DFT results

We ran PBEsol on Mg2Ga (P4/nmm, No. 129) (on the lattice of Mg2Si) and found that its electronic DOS in a window of about ±0.2 eV centered on the Fermi energy is 0.372 states/eV per atom, its orientationally averaged unscreened plasma frequency is 6.353 eV, its ħω_p,ab is 6.915 eV, its ωp ∥ c is 5.043 eV, its direction-averaged ρλ is 11.51 10⁻¹⁶ Ω m² and its ρ0λ within the basal plane is 10.13 10⁻¹⁶ Ω m².
When Y2Pt3Si (R-3m, No. 166) is calculated with HSE06, the electronic DOS in a window of about ±0.2 eV centered on the Fermi energy is 0.306 states/eV per atom.